Calculated properties

Task: estimate the PBE0@PBE result for substitutional Cl on the Br site (site 2 of 2) in antimony tribromide (SbBr3) (No. 12) (1 in 24).
Answer: calculated widest gap near the Fermi level 3.699 eV and calculated gap between filled and empty levels 3.699 eV